Calculations on melt-quenched amorphous Si0.73Al0.27OxNy (N/(N+O) = 0.44) with r²SCAN with HSE06's shift (remark: a learned potential made the glass) yield a theoretical Eg (Tauc) of 5.22 eV and a refractive index (633 nm) of 1.785.

Calculations on melt-quenched amorphous Ge17Se57Si14Te12 with r²SCAN (remark: a learned potential made the glass) yield a static k value of 8.76.

With r²SCAN, we obtain for melt-quenched amorphous Ta0.51Si0.34Hf0.15O2.255 (remark: a learned potential made the glass) a static k value of 12.2.

Calculations on amorphous Ge32Se35Te33 with r²SCAN+rVV10 (remark: a learned potential made the glass) yield a density (d) of 4.769 g/cc, a modulus of elasticity in tension of 18.8 GPa, a ⟨CN⟩ of 2.66, an average bond length d_avg of 2.511 angstrom and a formation energy per atom (E_form) of -0.0730 eV atom⁻¹.

With r²SCAN+rVV10, we obtain for melt-quenched amorphous C0.65B0.28H0.07 (mass density 1.862 g cm⁻³) (remark: a learned potential made the glass) a modulus of elasticity in tension of 169 GPa, a ⟨CN⟩ of 3.30, an average bond length d_avg of 1.528 angstrom, a formation energy per atom (E_form) of 0.412 eV atom⁻¹ and a pressure (−Tr(σ)/3) of -2.4 GPa.

With r²SCAN with HSE06's shift, we obtain for amorphous Ta68Si20Te12 oxide (remark: a learned potential made the glass) a theoretical Eg (Tauc) of 4.62 eV and a refractive index (633 nm) of 1.964.

Calculations on melt-quenched amorphous As40Ge11Te49 with r²SCAN+rVV10 (remark: a learned potential made the glass) yield a density (d) of 5.266 g/cc, a modulus of elasticity in tension of 20.0 GPa, a ⟨CN⟩ of 2.63, an average bond length d_avg of 2.605 angstrom and a formation energy per atom (E_form) of 0.0897 eV atom⁻¹.

Calculations on melt-quenched amorphous Si0.67Na0.33O1.505 with r²SCAN+rVV10 (remark: a learned potential made the glass) yield a density (d) of 2.375 g/cc, a modulus of elasticity in tension of 52.5 GPa, an average cation coordination number of 4.30, an average bond length d_avg of 1.924 angstrom and a formation energy per atom (E_form) of -2.81 eV atom⁻¹.